First-principles data

[r2SCAN] bixbyite In2O3, Li_In defect, In site surrounded by 6 O atoms averaging 2.19 Å away, m_tot(q = +1) = 1 μB, m_tot(q = 0) = 0 μB (remark: the same atoms are lower as another defect; such values missed their lab check): effective phonon energy (charge +1, along the +1/0 configuration coordinate) = 30 meV, relaxation energy (charge 0, from the geometry of charge +1) = 1.28 eV, Huang Rhys factor (charge 0, from the geometry of charge +1) = 37, effective phonon energy (charge 0, along the +1/0 configuration coordinate) = 31 meV
[ωB97M-V//r2SCAN+rVV10] Cl-covered Si(001)-2×1, reaction PH3(g) + Cl* → PH2* + HCl(g) (exchange with a surface group; the two bonds swap partners) at a surface Si atom, 2.36 nm² cell (remark: not checked against measurements): adsorption energy before reaction (negative if bound) = -0.14 eV, reaction energy (from the separated reactants to the separated products) = 0.46 eV, reaction energy (from the separated reactants to the adsorbed products, before desorption) = 0.72 eV